Simulation summary

When the gas-phase dissociation Mg(SiMe3)2⁺ → Mg(SiMe3)⁺ + SiMe3 is calculated with ωB97M-V//ωB97X-D3(BJ) (remark: not checked against measurements), the energy change on dissociation at 0 K is 1.39 eV.
When C6H6 neutral loss (Cr(C6H6)(CO)3⁻ → Cr(CO)3⁻, gas phase) is calculated with ωB97M-V//ωB97X-D3(BJ) (remark: not checked against measurements; the double hybrid and the other functionals disagree; a ground state's spin is unsure; the ion is at best metastable; a dipole-bound anion wouldn't show in this basis), the energy change on dissociation at 0 K is 1.56 eV.
We ran ωB97M-V//ωB97X-D3(BJ) on the gas-phase dissociation P(SMe)3⁻ → P(SMe)2⁻ + SMe (remark: not checked against measurements) and found that its energy change on dissociation at 0 K is 1.03 eV.
We ran ωB97M-V//ωB97X-D3(BJ) on the gas-phase dissociation CuF(hfac)⁻ → Cu(hfac) + F⁻ (hfac: hexafluoroacetylacetonato) (remark: not checked against measurements) and found that its energy change on dissociation at 0 K is 3.42 eV.
When the gas-phase dissociation ScCp2H⁻ → ScCp2⁻ + H is calculated with ωB97M-V//ωB97X-D3(BJ) (remark: not checked against measurements; a ground state's spin is unsure), the energy change on dissociation at 0 K is 3.31 eV.
We ran ωB97M-V//ωB97X-D3(BJ) on the gas-phase dissociation S(NHMe)(NEtMe)⁺ → S(NHMe) + NEtMe⁺ (rearranged) (remark: not checked against measurements) and found that its energy change on dissociation at 0 K is 0.06 eV.
When the gas-phase dissociation CoCp(CO)(CNMe)⁺ → CoCp(CNMe) + CO⁺ (CNMe: methyl isocyanide) is calculated with ωB97M-V//ωB97X-D3(BJ) (remark: not checked against measurements; the double hybrid and the other functionals disagree), the energy change on dissociation at 0 K is 9.37 eV.
When the gas-phase dissociation La(NMe2)3⁺ → La(NMe2)2⁺ + NMe2 is calculated with ωB97M-V//ωB97X-D3(BJ) (remark: not checked against measurements), the energy change on dissociation at 0 K is 1.48 eV.
We ran ωB97M-V//ωB97X-D3(BJ) on the gas-phase dissociation SbH(NEtMe)2⁻ → Sb(NEtMe)2⁻ + H (remark: not checked against measurements; the ion is at best metastable) and found that its energy change on dissociation at 0 K is 1.57 eV.
We ran ωB97M-V//ωB97X-D3(BJ) on the gas-phase dissociation W(CO)5(PMe3)⁻ → W(CO)5⁻ + PMe3 (remark: not checked against measurements; more diffuse functions might bind the anion more) and found that its energy change on dissociation at 0 K is 0.20 eV.
We ran ωB97M-V//ωB97X-D3(BJ) on the gas-phase dissociation Cu(acac)(C2Me2)⁺ → Cu(C2Me2)⁺ + acac (C2Me2: 2-butyne, acac: acetylacetonato) (remark: not checked against measurements; the double hybrid and the other functionals disagree) and found that its energy change on dissociation at 0 K is 2.91 eV.
We ran ωB97M-V//ωB97X-D3(BJ) on the gas-phase dissociation Fe(CO)3(thf)⁻ → Fe(CO)2(thf)⁻ + CO (thf: tetrahydrofuran) (remark: not checked against measurements; spin-contaminated; a ground state's spin is unsure) and found that its energy change on dissociation at 0 K is 1.72 eV.